compound & symmetry & case & theory & remark & result \\
\hline
B2 LuAu(110) slab & No. 221 & film thickness 7.4 Å & GGA-PBEsol & - & work function 3.55 eV \\
Li$_{2}$CuO$_{2}$ & No. 71 & - & PBE0 & doubtful & computed widest gap near the Fermi level 3.694 eV \\